Simulation summary

When VMoN2 (space group P-6m2) is calculated with PBEsol+DMFT, the largest lasting moment of a d shell in the paramagnet is 0.145 μB and the largest instantaneous moment of a d shell is 1.701 μB.
We ran PBEsol+DMFT on a neutral missing Mo atom in TiMoNi2Al4 (space group Pmm2) (32-atom cell) and found that its largest lasting moment of a d shell in the paramagnet is 0.275 μB and its largest instantaneous moment of a d shell is 1.762 μB.
When Cr at the Mn position in MnPtSe4 (space group C2/m) (1 in 6) is calculated with PBEsol+DMFT (remark: not the ground state), the largest lasting moment of a d shell in the paramagnet is 3.465 μB and the largest instantaneous moment of a d shell is 3.667 μB.
We ran PBEsol+DMFT on Ti2CoAl (space group R3m) and found that its largest lasting moment of a d shell in the paramagnet is 0.281 μB, its largest instantaneous moment of a d shell is 1.665 μB and its mass enhancement of the quasiparticles is 1.321.
We ran PBEsol+DMFT on a neutral Co vacancy (site 2 of 2) in WCo2Pt (space group I-4m2) (36-atom cell) and found that its largest lasting moment of a d shell in the paramagnet is 0.587 μB and its largest instantaneous moment of a d shell is 1.537 μB.
When As at the Se position (site 2 of 2) in NaCrSe2 (space group R3m) (1 in 14) is calculated with PBEsol+DMFT, the largest lasting moment of a d shell in the paramagnet is 3.296 μB and the largest instantaneous moment of a d shell is 3.506 μB.
When Ti6Zn5CoN2 (space group Imma) (far pair) is calculated with PBEsol+DMFT, the largest lasting moment of a d shell in the paramagnet is 0.221 μB and the largest instantaneous moment of a d shell is 1.638 μB.
We ran PBEsol+DMFT on FeGe2 (space group I4/mcm) and found that its largest lasting moment of a d shell in the paramagnet is 0.918 μB and its largest instantaneous moment of a d shell is 1.890 μB.
We ran PBEsol+DMFT on S at the I position in Cr2Se2ClI (space group Pmm2) (1 in 4) and found that its largest lasting moment of a d shell in the paramagnet is 3.269 μB and its largest instantaneous moment of a d shell is 3.471 μB.
When a 2D slab of CuCN2 (space group Cmcm) (1 layer) is calculated with PBEsol+DMFT, the largest lasting moment of a d shell in the paramagnet is 0.118 μB, the largest instantaneous moment of a d shell is 0.637 μB and the mass enhancement of the quasiparticles is 1.295.
When Ni substituting for Zn in zinc-blende ZnSe (space group F-43m) (12.5% Ni) is calculated with PBEsol+DMFT, the largest lasting moment of a d shell in the paramagnet is 0.713 μB and the largest instantaneous moment of a d shell is 1.109 μB.
When Lu at the vanadium position in L12 VPd3 (1 in 8) is calculated with PBEsol+DMFT, the largest lasting moment of a d shell in the paramagnet is 1.744 μB and the largest instantaneous moment of a d shell is 2.441 μB.
We ran PBEsol+DMFT on MnRh2Pd6 (space group C2/m) (remark: not the ground state) and found that its largest lasting moment of a d shell in the paramagnet is 4.028 μB and its largest instantaneous moment of a d shell is 4.119 μB.
We ran PBEsol+DMFT on neutral interstitial H in Ti3CrN4 (space group Pmmm) (32-atom cell) and found that its largest lasting moment of a d shell in the paramagnet is 2.279 μB and its largest instantaneous moment of a d shell is 2.658 μB.
We ran PBEsol+DMFT on CsRbNiCl5 (space group Imm2) and found that its largest lasting moment of a d shell in the paramagnet is 1.031 μB and its largest instantaneous moment of a d shell is 1.385 μB.
When Ir8Rh2Co (space group C2/m) is calculated with PBEsol+DMFT, the largest lasting moment of a d shell in the paramagnet is 0.484 μB, the largest instantaneous moment of a d shell is 1.585 μB and the mass enhancement of the quasiparticles is 1.165.
When MnP-type PdSi (space group Pnma) is calculated with PBEsol+DMFT, the largest lasting moment of a d shell in the paramagnet is 0.018 μB, the largest instantaneous moment of a d shell is 0.779 μB and the mass enhancement of the quasiparticles is 1.012.
When Cr substituting for V in VMo3 (space group Fm-3m) (1 in 8) is calculated with PBEsol+DMFT, the largest lasting moment of a d shell in the paramagnet is 0.156 μB and the largest instantaneous moment of a d shell is 1.996 μB.
We ran PBEsol+DMFT on Ni2Sn3 (space group P6_3/mmc) and found that its largest lasting moment of a d shell in the paramagnet is 0.020 μB, its largest instantaneous moment of a d shell is 0.956 μB and its mass enhancement of the quasiparticles is 1.156.
We ran PBEsol+DMFT on Ga at the Ge position in Heusler FeCo2Ge (space group Fm-3m) (1 in 8) and found that its largest lasting moment of a d shell in the paramagnet is 2.578 μB and its largest instantaneous moment of a d shell is 2.766 μB.
We ran PBEsol+DMFT on Sn substituting for Zr (site 4 of 4) in Zr4VCN4 (space group Cm) (1 in 12) and found that its largest lasting moment of a d shell in the paramagnet is 0.415 μB and its largest instantaneous moment of a d shell is 1.856 μB.
We ran PBEsol+DMFT on the KMnCl3 (100) surface (space group P4/mbm) (3.4 Å film) (remark: not the ground state) and found that its largest lasting moment of a d shell in the paramagnet is 4.862 μB and its largest instantaneous moment of a d shell is 4.876 μB.
We ran PBEsol+DMFT on Ta2CrSe4Te2 (space group P3m1) (remark: not the ground state) and found that its largest lasting moment of a d shell in the paramagnet is 1.096 μB and its largest instantaneous moment of a d shell is 2.415 μB.
We ran PBEsol+DMFT on IrCo (space group R3m) (remark: not the ground state) and found that its largest lasting moment of a d shell in the paramagnet is 0.837 μB and its largest instantaneous moment of a d shell is 1.650 μB.